First-principles data

W–O bond cleavage in WO2(OH)-OWO2OH (a cluster model of WO3) by F⁻ in aqueous solution, 1 M etchant, 3 more waters treated explicitly, bond from the metal to the incoming group forms first by ωB97M-V/C-PCM//B3LYP-D4 (remark: this method missed its lab check; the metal has fewer neighbors than in many solids, so may react far more easily than its film; the metal may hold too few waters; ωB97M-V's barriers on metals are below measured ones; forms with a further bridge, which can be much lower, were left out) -> Gibbs energy barrier at 25 °C (largest rise from the reactants or any minimum reached first) 48.9 kJ/mol, log10 of the Eyring rate per bond in s⁻¹ (25 °C, 1 mol/L of etchant) 4.2
aqueous oxidation of the Si-Si bond of Si(OH)3-SiH3 (a cluster model of silicon) by H2O2 with F⁻, 3 further explicit waters, etchant at 1 mol/L, its parts already together, an alternative to the lowest path found, multistep oxidation by r2SCAN-D4/SMD//B3LYP-D4 (remark: this method missed its lab check) -> Gibbs energy barrier at 25 °C (largest rise from the reactants or any minimum reached first) 48.2 kJ/mol
H2O2-mediated oxidation of the Si–Si bond of SiH(GeH3)(SiH3)-SiH3 (a molecular model of SiGe) in water, +3 explicit H2O, 1 M etchant, 1-step oxidation, alternative to the lowest route found by r2SCAN-D4/SMD//B3LYP-D4 (remark: this method missed its lab check) -> Gibbs energy barrier at 25 °C (largest rise from the reactants or any minimum reached first) 89.2 kJ/mol
the aqueous cleavage of the Si-N bond of Si(NH2)F2-N(SiH3)2 (a cluster model of silicon nitride) by OH⁻, 3 further explicit waters, etchant at 1 mol/L, an alternative to the lowest path found, associative path by r2SCAN-D4/SMD//B3LYP-D4 (remark: this method missed its lab check; ωB97M-V's Si-N barriers are far below those from measured etch rates) -> Gibbs energy barrier at 25 °C (largest rise from the reactants or any minimum reached first) 59.6 kJ/mol
Si(OH)3–NHCH3 + H2O (aqueous Si–N cleavage, SiCN cluster model), associative pathway in pure water, 3 extra explicit H2O by LC-ωPBE-D3(BJ)/SMD//B3LYP-D4 (remark: this method missed its lab check; ωB97M-V's Si-N barriers are far below those from measured etch rates) -> Gibbs energy barrier at 25 °C (largest rise from the reactants or any minimum reached first) 49.1 kJ/mol, log10 of the Eyring rate per bond in s⁻¹ (25 °C, in pure water) 4.2
HF2⁻-induced splitting of Hf(OH)3-OHf(OH)3 (HfO2 model cluster) at its Hf–O bond under aqueous conditions, 1 M etchant, 2 more waters treated explicitly, bond from the metal to the incoming group forms first by ωB97M-V/C-PCM//B3LYP-D4 (remark: this method missed its lab check; the metal has fewer neighbors than in many solids, so may react far more easily than its film; the metal may hold too few waters; ωB97M-V's barriers on metals are below measured ones; forms with a further bridge, which can be much lower, were left out) -> Gibbs energy barrier at 25 °C (largest rise from the reactants or any minimum reached first) 73.6 kJ/mol, log10 of the Eyring rate per bond in s⁻¹ (25 °C, 1 mol/L of etchant) -0.1
aqueous germanium–germanium bond oxidation in the GeHF2–GeH3 cluster model of Ge with peracetic acid as the oxidant, stepwise oxidative pathway, 1 M etchant, 3 added explicit waters by r2SCAN-D4/SMD//B3LYP-D4 (remark: this method missed its lab check; ωB97M-V's barriers for Ge and SiGe are far above those from measured etch rates) -> Gibbs energy barrier at 25 °C (largest rise from the reactants or any minimum reached first) 54.1 kJ/mol, log10 of the Eyring rate per bond in s⁻¹ (25 °C, 1 mol/L of etchant) 3.3
aqueous cleavage of the Sn-O bond of Sn(CH3)(OH)2-OSn(OH)2CH3 (a cluster model of a tin-oxo resist) by HF2⁻, 1 M etchant, 3 more waters treated explicitly, bond from the metal to the incoming group forms first by r2SCAN-D4/SMD//B3LYP-D4 (remark: this method missed its lab check; the metal has fewer neighbors than in many solids, so may react far more easily than its film; the metal may hold too few waters; ωB97M-V's barriers on metals are below measured ones; forms with a further bridge, which can be much lower, were left out) -> Gibbs energy barrier at 25 °C (largest rise from the reactants or any minimum reached first) 33.2 kJ/mol, log10 of the Eyring rate per bond in s⁻¹ (25 °C, 1 mol/L of etchant) 7.0